r²SCAN run on strontium calcium copper oxide Sr2CaCu3O6 [P4/mmm] finished: nearest neighbours (Cu–O) = 1.78 Å, nearest neighbours (Ca–O) = 2.44 Å, nearest neighbours (Sr–O) = 2.66 Å